Computed values

## K₂Tb₂ZrS₆ (space group C2/m)
r²SCAN+rVV10 results
hole mass along the b-axis: 0.55 m_e
a-axis hole effective mass: 0.60 m_e
out-of-plane hole effective mass (⊥ ab): 13 m_e